Electron transport in Sn₂TeSe₆ (space group C2/m, No. 12) was studied in r2SCAN + SOC (remark: The undoped crystal's own electrons and holes change the coefficient by 10 μV/K or more up to 10¹⁹ per cm³ at 600 K and up to 10²⁰ at 900 K, and the second set's often at heavier doping and lower temperature too. Those values hang on the gap, and on giving electrons and holes the same relaxation time. r2SCAN usually makes a gap too narrow. HSE06 gives these bands a gap of 0.58 eV), where its Seebeck coefficient at 900 K (doping 1e+18 per cm³) equals -69 μV/K, its Seebeck coefficient at 900 K (doping 1e+19 per cm³) equals -136 μV/K, its Seebeck coefficient at 900 K (doping 1e+20 per cm³) equals -228 μV/K and its Seebeck coefficient at 900 K (doping 1e+21 per cm³) equals -86 μV/K.

Within r2SCAN + SOC, hole transport in HfTi₂O₆ (space group C2/m, No. 12) is found to have a Seebeck coefficient at 900 K (doping 1e+18 per cm³) of 882 μV/K, a Seebeck coefficient at 900 K (doping 1e+19 per cm³) of 684 μV/K, a Seebeck coefficient at 900 K (doping 1e+20 per cm³) of 486 μV/K and a Seebeck coefficient at 900 K (doping 1e+21 per cm³) of 291 μV/K.

Within r2SCAN + SOC, holes in PbSe (space group Cmcm) (remark: The undoped crystal's own electrons and holes change the coefficient by 10 μV/K or more up to 10¹⁹ per cm³ at 900 K, and the second set's often at heavier doping and lower temperature too. Those values hang on the gap, and on giving electrons and holes the same relaxation time. r2SCAN usually makes a gap too narrow. HSE06 gives these bands a gap of 0.88 eV) is found to have a Seebeck coefficient at 900 K (doping 1e+18 per cm³) of 192 μV/K, a Seebeck coefficient at 900 K (doping 1e+19 per cm³) of 443 μV/K, a Seebeck coefficient at 900 K (doping 1e+20 per cm³) of 275 μV/K and a Seebeck coefficient at 900 K (doping 1e+21 per cm³) of 129 μV/K.

Within HSE06 + SOC, electron transport in BiSe₂ (space group C2/m, No. 12) is found to have a Seebeck coefficient at 900 K (doping 1e+18 per cm³) of -562 μV/K, a Seebeck coefficient at 900 K (doping 1e+19 per cm³) of -416 μV/K, a Seebeck coefficient at 900 K (doping 1e+20 per cm³) of -236 μV/K and a Seebeck coefficient at 900 K (doping 1e+21 per cm³) of -84 μV/K.

Hole transport in AgSc(SO₄)₂ (space group C2/m, No. 12) was studied in r2SCAN + SOC (remark: The holes are so heavy that they may hop rather than move in bands, which the calculation assumes), where its Seebeck coefficient at 900 K (doping 1e+18 per cm³) equals 798 μV/K, its Seebeck coefficient at 900 K (doping 1e+19 per cm³) equals 599 μV/K, its Seebeck coefficient at 900 K (doping 1e+20 per cm³) equals 400 μV/K and its Seebeck coefficient at 900 K (doping 1e+21 per cm³) equals 196 μV/K.

Within r2SCAN + SOC, hole transport in BaBi₂O₄ (space group R3̄m, No. 166) is found to have a Seebeck coefficient at 900 K (doping 1e+18 per cm³) of 774 μV/K, a Seebeck coefficient at 900 K (doping 1e+19 per cm³) of 576 μV/K, a Seebeck coefficient at 900 K (doping 1e+20 per cm³) of 377 μV/K and a Seebeck coefficient at 900 K (doping 1e+21 per cm³) of 181 μV/K.

Within r2SCAN + SOC, hole transport in Sr₅OS₄ (space group I4, No. 79) is found to have a Seebeck coefficient at 900 K (doping 1e+18 per cm³) of 754 μV/K, a Seebeck coefficient at 900 K (doping 1e+19 per cm³) of 556 μV/K, a Seebeck coefficient at 900 K (doping 1e+20 per cm³) of 360 μV/K and a Seebeck coefficient at 900 K (doping 1e+21 per cm³) of 181 μV/K.

Electron transport in In₂ZrBr₆ (space group P4/mnc, No. 128) was studied in r2SCAN + SOC, where its Seebeck coefficient at 900 K (doping 1e+18 per cm³) equals -747 μV/K, its Seebeck coefficient at 900 K (doping 1e+19 per cm³) equals -548 μV/K, its Seebeck coefficient at 900 K (doping 1e+20 per cm³) equals -351 μV/K and its Seebeck coefficient at 900 K (doping 1e+21 per cm³) equals -161 μV/K.

Within HSE06 + SOC, electrons in Rb2Se2 (space group P-62m) is found to have a Seebeck coefficient at 900 K (doping 1e+18 per cm³) of -659 μV/K, a Seebeck coefficient at 900 K (doping 1e+19 per cm³) of -462 μV/K, a Seebeck coefficient at 900 K (doping 1e+20 per cm³) of -273 μV/K and a Seebeck coefficient at 900 K (doping 1e+21 per cm³) of -116 μV/K.

Within HSE06 + SOC, electron transport in low albite (NaAlSi₃O₈) is found to have a Seebeck coefficient at 900 K (doping 1e+18 per cm³) of -544 μV/K, a Seebeck coefficient at 900 K (doping 1e+19 per cm³) of -348 μV/K and a Seebeck coefficient at 900 K (doping 1e+20 per cm³) of -163 μV/K.

Within HSE06 + SOC, hole transport in NaSH (space group P2₁/m, No. 11) is found to have a Seebeck coefficient at 900 K (doping 1e+18 per cm³) of 818 μV/K, a Seebeck coefficient at 900 K (doping 1e+19 per cm³) of 620 μV/K, a Seebeck coefficient at 900 K (doping 1e+20 per cm³) of 422 μV/K and a Seebeck coefficient at 900 K (doping 1e+21 per cm³) of 227 μV/K.

Electron transport in Sr₃Sc₄O₉ (space group R3, No. 146) was studied in HSE06 + SOC, where its Seebeck coefficient at 900 K (doping 1e+18 per cm³) equals -710 μV/K, its Seebeck coefficient at 900 K (doping 1e+19 per cm³) equals -512 μV/K, its Seebeck coefficient at 900 K (doping 1e+20 per cm³) equals -318 μV/K and its Seebeck coefficient at 900 K (doping 1e+21 per cm³) equals -140 μV/K.

Hole transport in ordered In₀.₂₅Ga₀.₇₅Sb (space group P4̄3m, No. 215) was studied in r2SCAN + SOC (remark: The undoped crystal's own electrons and holes change the coefficient by 10 μV/K or more up to 10¹⁹ per cm³ at 300 K, up to 10¹⁹ at 600 K and up to 10¹⁹ at 900 K, and the second set's often at heavier doping and lower temperature too. Those values, of which some even have their sign reversed, hang on the gap, and on giving electrons and holes the same relaxation time. r2SCAN can close a real gap), where its Seebeck coefficient at 900 K (doping 1e+18 per cm³) equals -91 μV/K, its Seebeck coefficient at 900 K (doping 1e+19 per cm³) equals 55 μV/K and its Seebeck coefficient at 900 K (doping 1e+20 per cm³) equals 172 μV/K.

Holes in ScRuP (space group P-62m) was studied in r2SCAN + SOC (remark: The undoped crystal's own electrons and holes change the coefficient by 10 μV/K or more up to 10²¹ per cm³ at 300 K, up to 10²¹ at 600 K and up to 10²¹ at 900 K, and the second set's often at heavier doping and lower temperature too. Those values, of which some even have their sign reversed, hang on the overlap, and on giving electrons and holes the same relaxation time. r2SCAN can close a real gap. HSE06 gives these bands no gap), where its Seebeck coefficient at 900 K (doping 1e+18 per cm³) equals -1 μV/K, its Seebeck coefficient at 900 K (doping 1e+19 per cm³) equals -1 μV/K, its Seebeck coefficient at 900 K (doping 1e+20 per cm³) equals -1 μV/K and its Seebeck coefficient at 900 K (doping 1e+21 per cm³) equals -3 μV/K.

Within r2SCAN + SOC, electron transport in delafossite AgInO₂ (space group R3̄m, No. 166) (remark: The undoped crystal's own electrons and holes change the coefficient by 10 μV/K or more up to 10¹⁹ per cm³ at 900 K, and the second set's often at heavier doping and lower temperature too. Those values hang on the gap, and on giving electrons and holes the same relaxation time. r2SCAN usually makes a gap too narrow. HSE06 gives these bands a gap of 1.61 eV) is found to have a Seebeck coefficient at 900 K (doping 1e+18 per cm³) of -248 μV/K, a Seebeck coefficient at 900 K (doping 1e+19 per cm³) of -283 μV/K and a Seebeck coefficient at 900 K (doping 1e+20 per cm³) of -126 μV/K.

Electron transport in YNbRh₂Sb₂ (space group Pmn2₁, No. 31) was studied in r2SCAN + SOC (remark: The undoped crystal's own electrons and holes change the coefficient by 10 μV/K or more up to 10¹⁸ per cm³ at 600 K and up to 10¹⁹ at 900 K, and the second set's often at heavier doping and lower temperature too. Those values hang on the gap, and on giving electrons and holes the same relaxation time. HSE06 gives these bands a gap of 1.07 eV), where its Seebeck coefficient at 900 K (doping 1e+18 per cm³) equals -156 μV/K, its Seebeck coefficient at 900 K (doping 1e+19 per cm³) equals -438 μV/K, its Seebeck coefficient at 900 K (doping 1e+20 per cm³) equals -295 μV/K and its Seebeck coefficient at 900 K (doping 1e+21 per cm³) equals -125 μV/K.

Hole transport in 4H-CdBr₂ was studied in HSE06 + SOC, where its Seebeck coefficient at 900 K (doping 1e+18 per cm³) equals 826 μV/K, its Seebeck coefficient at 900 K (doping 1e+19 per cm³) equals 628 μV/K, its Seebeck coefficient at 900 K (doping 1e+20 per cm³) equals 430 μV/K and its Seebeck coefficient at 900 K (doping 1e+21 per cm³) equals 237 μV/K.

Electron transport in Ba₂SrCa₃Te₆ (space group C2/m, No. 12) was studied in HSE06 + SOC, where its Seebeck coefficient at 900 K (doping 1e+18 per cm³) equals -623 μV/K, its Seebeck coefficient at 900 K (doping 1e+19 per cm³) equals -425 μV/K, its Seebeck coefficient at 900 K (doping 1e+20 per cm³) equals -232 μV/K and its Seebeck coefficient at 900 K (doping 1e+21 per cm³) equals -76 μV/K.

Hole transport in SrBiO₃ (space group C2/c, No. 15) was studied in r2SCAN + SOC (remark: The undoped crystal's own electrons and holes change the coefficient by 10 μV/K or more up to 10¹⁸ per cm³ at 600 K and up to 10¹⁹ at 900 K, and the second set's often at heavier doping and lower temperature too. Those values, of which some even have their sign reversed, hang on the gap, and on giving electrons and holes the same relaxation time. r2SCAN usually makes a gap too narrow. HSE06 gives these bands a gap of 1.29 eV), where its Seebeck coefficient at 900 K (doping 1e+18 per cm³) equals -45 μV/K, its Seebeck coefficient at 900 K (doping 1e+19 per cm³) equals 499 μV/K, its Seebeck coefficient at 900 K (doping 1e+20 per cm³) equals 358 μV/K and its Seebeck coefficient at 900 K (doping 1e+21 per cm³) equals 158 μV/K.

Within r2SCAN + SOC, holes in Bi4V2O11 (space group Cm) is found to have a Seebeck coefficient at 900 K (doping 1e+18 per cm³) of 734 μV/K, a Seebeck coefficient at 900 K (doping 1e+19 per cm³) of 536 μV/K, a Seebeck coefficient at 900 K (doping 1e+20 per cm³) of 338 μV/K and a Seebeck coefficient at 900 K (doping 1e+21 per cm³) of 145 μV/K.

Electron transport in GaTaO₄ (space group C2/m, No. 12) was studied in HSE06 + SOC, where its Seebeck coefficient at 900 K (doping 1e+18 per cm³) equals -771 μV/K, its Seebeck coefficient at 900 K (doping 1e+19 per cm³) equals -573 μV/K, its Seebeck coefficient at 900 K (doping 1e+20 per cm³) equals -375 μV/K and its Seebeck coefficient at 900 K (doping 1e+21 per cm³) equals -180 μV/K.

Within r2SCAN + SOC, hole transport in ScAs₃O₉ (space group Cc, No. 9) (remark: The holes are so heavy that they may hop rather than move in bands, which the calculation assumes) is found to have a Seebeck coefficient at 900 K (doping 1e+18 per cm³) of 796 μV/K, a Seebeck coefficient at 900 K (doping 1e+19 per cm³) of 597 μV/K, a Seebeck coefficient at 900 K (doping 1e+20 per cm³) of 399 μV/K and a Seebeck coefficient at 900 K (doping 1e+21 per cm³) of 198 μV/K.

Within r2SCAN + SOC, hole transport in ordered Ga₀.₂₅Al₀.₇₅N (space group Cm, No. 8) is found to have a Seebeck coefficient at 900 K (doping 1e+18 per cm³) of 794 μV/K, a Seebeck coefficient at 900 K (doping 1e+19 per cm³) of 596 μV/K, a Seebeck coefficient at 900 K (doping 1e+20 per cm³) of 401 μV/K and a Seebeck coefficient at 900 K (doping 1e+21 per cm³) of 220 μV/K.

Within HSE06 + SOC, hole transport in stannite Ag₂CdSnSe₄ is found to have a Seebeck coefficient at 900 K (doping 1e+18 per cm³) of 192 μV/K, a Seebeck coefficient at 900 K (doping 1e+19 per cm³) of 480 μV/K, a Seebeck coefficient at 900 K (doping 1e+20 per cm³) of 300 μV/K and a Seebeck coefficient at 900 K (doping 1e+21 per cm³) of 144 μV/K.

Within HSE06 + SOC, hole transport in Cu₃TaTeSe₂S (space group Cm, No. 8) is found to have a Seebeck coefficient at 900 K (doping 1e+18 per cm³) of 609 μV/K, a Seebeck coefficient at 900 K (doping 1e+19 per cm³) of 413 μV/K, a Seebeck coefficient at 900 K (doping 1e+20 per cm³) of 236 μV/K and a Seebeck coefficient at 900 K (doping 1e+21 per cm³) of 120 μV/K.

Within HSE06 + SOC, electron transport in Cd₂UO₅ (space group C2/c, No. 15) (remark: The electrons are so heavy that they may hop rather than move in bands, which the calculation assumes) is found to have a Seebeck coefficient at 900 K (doping 1e+18 per cm³) of -832 μV/K, a Seebeck coefficient at 900 K (doping 1e+19 per cm³) of -633 μV/K, a Seebeck coefficient at 900 K (doping 1e+20 per cm³) of -435 μV/K and a Seebeck coefficient at 900 K (doping 1e+21 per cm³) of -233 μV/K.

Electrons in CuPtRhS4 (space group Imma) was studied in HSE06 + SOC, where its Seebeck coefficient at 900 K (doping 1e+18 per cm³) equals -673 μV/K, its Seebeck coefficient at 900 K (doping 1e+19 per cm³) equals -487 μV/K, its Seebeck coefficient at 900 K (doping 1e+20 per cm³) equals -293 μV/K and its Seebeck coefficient at 900 K (doping 1e+21 per cm³) equals -124 μV/K.

Electron transport in Li₄NCl (space group R3̄m, No. 166) was studied in HSE06 + SOC, where its Seebeck coefficient at 900 K (doping 1e+18 per cm³) equals -634 μV/K, its Seebeck coefficient at 900 K (doping 1e+19 per cm³) equals -436 μV/K, its Seebeck coefficient at 900 K (doping 1e+20 per cm³) equals -245 μV/K and its Seebeck coefficient at 900 K (doping 1e+21 per cm³) equals -94 μV/K.

Electron transport in Mg₂Cd₂TeSe₃ (space group C2, No. 5) was studied in r2SCAN + SOC, where its Seebeck coefficient at 900 K (doping 1e+18 per cm³) equals -418 μV/K, its Seebeck coefficient at 900 K (doping 1e+19 per cm³) equals -228 μV/K and its Seebeck coefficient at 900 K (doping 1e+20 per cm³) equals -83 μV/K.

Within HSE06 + SOC, electron transport in YSc₃S₆ (space group P2₁/m, No. 11) is found to have a Seebeck coefficient at 900 K (doping 1e+18 per cm³) of -602 μV/K, a Seebeck coefficient at 900 K (doping 1e+19 per cm³) of -404 μV/K, a Seebeck coefficient at 900 K (doping 1e+20 per cm³) of -210 μV/K and a Seebeck coefficient at 900 K (doping 1e+21 per cm³) of -55 μV/K.

Within r2SCAN + SOC, hole transport in KAs₄O₆Br (space group P6/mmm, No. 191) is found to have a Seebeck coefficient at 900 K (doping 1e+18 per cm³) of 740 μV/K, a Seebeck coefficient at 900 K (doping 1e+19 per cm³) of 542 μV/K, a Seebeck coefficient at 900 K (doping 1e+20 per cm³) of 344 μV/K and a Seebeck coefficient at 900 K (doping 1e+21 per cm³) of 148 μV/K.

Electrons in KHoS2 (space group R-3m) was studied in r2SCAN + SOC, where its Seebeck coefficient at 900 K (doping 1e+18 per cm³) equals -681 μV/K, its Seebeck coefficient at 900 K (doping 1e+19 per cm³) equals -483 μV/K, its Seebeck coefficient at 900 K (doping 1e+20 per cm³) equals -288 μV/K and its Seebeck coefficient at 900 K (doping 1e+21 per cm³) equals -119 μV/K.